DFT results

According to DFT-r2SCAN, rhombohedral LaNi2Si (space group R-3m) has a permittivity at 633 nm (ε1) of -7.1 and a permittivity at 633 nm (ε2) of 16.

According to DFT-r2SCAN, tetragonal Mg2Rh5SnSi2 (space group P4/mbm) has a permittivity at 633 nm (ε1) of -2.1 and a permittivity at 633 nm (ε2) of 16.

At the DFT-r2SCAN level, cubic Y3Mg3Co (space group Fd-3m) shows a permittivity at 633 nm (ε1) of -8.8 and a permittivity at 633 nm (ε2) of 14.

At the DFT-r2SCAN level, tetragonal MgNiAs (space group P4/nmm) shows a permittivity at 633 nm (ε1) of 5.3 and a permittivity at 633 nm (ε2) of 6.1.

At the DFT-r2SCAN level, Sr2Au6InGa (space group C2/m) shows a permittivity at 633 nm (ε1) of -10 and a permittivity at 633 nm (ε2) of 13.

At the DFT-r2SCAN level, orthorhombic MnFeB2 (space group Pmn21) shows a permittivity at 633 nm (ε1) of -1.7 and a permittivity at 633 nm (ε2) of 23.

According to DFT-r2SCAN, tetragonal Rh2CuZn3 (space group P4/mmm) has a permittivity at 633 nm (ε1) of -4.9 and a permittivity at 633 nm (ε2) of 21.

According to DFT-r2SCAN, trigonal Ta10Ge7 (space group P-31m) has a permittivity at 633 nm (ε1) of -1.0 and a permittivity at 633 nm (ε2) of 23.

According to DFT-r2SCAN, orthorhombic Gd3Sn7 (space group Cmmm) has a permittivity at 633 nm (ε1) of -6.4 and a permittivity at 633 nm (ε2) of 25.

According to DFT-r2SCAN, SrPdGeN (space group P4/nmm) has a permittivity at 633 nm (ε1) of 4.6 and a permittivity at 633 nm (ε2) of 5.2.

According to DFT-r2SCAN, rhombohedral MgZr2C (space group R-3m) has a permittivity at 633 nm (ε1) of -1.7 and a permittivity at 633 nm (ε2) of 19.

According to DFT-r2SCAN, hexagonal Mn2Ge (space group P-62m) has a permittivity at 633 nm (ε1) of -2.7 and a permittivity at 633 nm (ε2) of 23.